Computed values

| Formula | Symmetry | Theory | Remark | Result |
|---|---|---|---|---|
| Z-phase TaCrN | - | PET-OMat-S (machine-learned potential) | without LO-TO splitting | highest zone-center phonon 577 cm-1 |
| LaCoNiGa5 | No. 12 | SevenNet-0 (machine-learned potential) | - | bulk modulus 88 GPa |